DFT results

With DFT-r2SCAN, we obtain for bulk ZnO (P63mc) in which manganese occupies 2.78% of the zinc positions (impurity density 1.2×10²¹ cm⁻³) (non-SOC calculation, ordered array of neutral impurities, host at its undoped r2SCAN lattice constants) (remark: not checked against measurements; one dopant per cell can't show mixed charge states) a no. of free carriers per dopant (host conduction or valence band) of 0.00.